At the r2SCAN level, vanadium on the Ga site in IGZO in P2/m, monoclinic (with its cations ordered, net spin 0 μB at charge +2 and 1 μB at charge +1) shows a configuration-coordinate difference ΔQ between the q = +2 and q = +1 equilibrium geometries of 2.35 amu^½ Å and a largest shift in atomic position between the relaxed +2 and +1 charge states of 0.13 Å.
At the DD-r2SCAN level, Lu on the Hf site (LuHf) in ferroelectric orthorhombic hafnia (net spin 1 μB at charge 0 and 0 μB at charge -1) (remark: the same atoms are lower as another defect) shows a configuration-coordinate difference ΔQ between the q = 0 and q = -1 equilibrium geometries of 3.38 amu^½ Å and a largest shift in atomic position between the relaxed 0 and -1 charge states of 0.15 Å.